Calculated properties

Task: estimate the r2SCAN+rVV10 result for Al1 Na1 Ni2 Rb1 Rh2 Si3 (P4mm).
Answer: density 4.94 g/cm³, cohesive energy 4.61 eV/atom and states at Fermi level 0.447 per eV per atom

Q: What does r2SCAN give for Ni2 Rh1 Sb3 Y3 (I-4m2)?
A: The net magnetic moment is 0.00 μB per atom.

Q: What does r2SCAN give for the (110) surface of VOs (Pm-3m)?
A: The work function is 4.79 eV.

Task: estimate the r2SCAN+U result for Co2Mn3O9 (P-1).
Answer: net magnetic moment 0.00 μB per atom

Q: What does r2SCAN give for Cu3 P2 Y1 (P-3m1)?
A: The volume is 14.9 Å³ per atom.

Task: estimate the r2SCAN+U result for Cr1 O48 Ti23 (Cm).
Answer: shear modulus 66 GPa and Young's modulus 178 GPa

Q: What does r2SCAN+U give for Ti22WO48 (P2/m)?
A: The formation energy is -3.13 eV per atom.

Q: What does rev-vdW-DF2 give for the Nb6 Pd1 Se1 Ta1(0 0 1) surface (P4/nmm)?
A: The work function is 4.07 eV.

Q: What does r2SCAN+rVV10 give for Ba5 Ge3 O1 (P4/ncc)?
A: The volume is 33.0 Å³ per atom.

Q: What does r2SCAN+rVV10 give for LiMg2CoAs2 (P-4m2)?
A: The density is 3.96 g/cm³, the cohesive energy is 3.19 eV/atom and the states at Fermi level is 0.054 per eV per atom.

Task: estimate the r2SCAN result for Al1 C16 Si14 V1 (P3m1).
Answer: density 3.27 g/cm³ and cohesive energy 6.32 eV/atom

Task: estimate the r2SCAN result for the Ag2 Y5(0 0 1) surface (C2/c).
Answer: surface energy 1.06 J/m²

Q: What does r2SCAN give for NaNb3Bi2 (P4/mmm)?
A: The net magnetic moment is 0.00 μB per atom.

Q: What does r2SCAN give for Au1 Ga1 O2 (I-4m2)?
A: The net magnetic moment is 0.00 μB per atom.

Task: estimate the r2SCAN result for La2 O4 (P3121).
Answer: density 6.09 g/cm³, energy above competing phases 5 meV/atom and cohesive energy 6.34 eV/atom

Q: What does r2SCAN give for a neutral oxygen vacancy in O13 V6 (C2/m)?
A: The change of the net moment by a vacancy is 2 μB.